Simulation summary

HSE12s gives Nb4Co5Ir3 in P2/m a net moment of 0.91 μB per atom.
PBEsol gives In2GaAlSe4 in C2, monoclinic (+4.5% equibiaxial strain in (001)) an energy relative to the unstrained cell of 13.81 meV/atom.
SevenNet-0 (machine-learned potential) gives infinite-layer CaCuO2 (uniaxial strain ∥ [100]: -1%) a lowest optical phonon at the zone centre (negative if imaginary) of 107.7 cm⁻¹.
r2SCAN gives Ti4RhPd in P4/mmm, tetragonal (-2% equibiaxial strain in (001)) (remark: without LO-TO splitting) a top optical phonon of 331 cm⁻¹.